Within rev-vdW-DF2, the reaction Ni(PF3)* → Ni* + PF3* on Al-terminated Ni2Al3(10-11) (remark: the barrier may be too low, as DFT didn't follow the whole path; an earlier saddle may be higher) is found to have a Ni-P separation at the saddle point for the dissociating bond of 2.98 Å, an abs(ν_imag) at the TS, rigid slab of 16 cm-1, a net Bader charge on the adsorbate in the activated complex of -2.45 e and a ZPE difference between transition state and initial state of -0.05 eV.